Computed values

La3PdN (Pnma)
functional: DFT-r2SCAN
wavelength of the reflectance dip: 410 nm
reflectivity at the bottom of the spectral dip: 29 %

Ba2AlSn2 (C2/m)
functional: DFT-r2SCAN
wavelength of the reflectance dip: 400 nm
reflectivity at the bottom of the spectral dip: 41 %

Zr8C4ON3 (R-3m)
functional: DFT-r2SCAN
wavelength of the reflectance dip: 480 nm
reflectivity at the bottom of the spectral dip: 17 %

YBiTe (P4/nmm)
functional: r2SCAN+rVV10
wavelength of the reflectance dip: 610 nm
reflectivity at the bottom of the spectral dip: 32 %